Simulation summary

Q: What does HSE06 on r2SCAN geometries give for an O atom (bonded to 2 In, 1 Ga and 1 Zn; 2.64 Å from the defect) at an O vacancy holding one H (charge -1; as H on metal; the missing O was bonded to 3 In and 1 Zn; nearest metals Zn at 1.7 Å, In at 2.0 Å, In at 2.3 Å, In at 2.3 Å and Zn at 3.0 Å) in amorphous InGaZnO4 (remark: such values missed their lab check; a learned potential made the glass; it may ionize in a larger cell; metals trap two of the electrons, and in HSE06 such forms are almost never as stable as charge +1)?
A: The ¹⁷O C_Q is 3.69 MHz.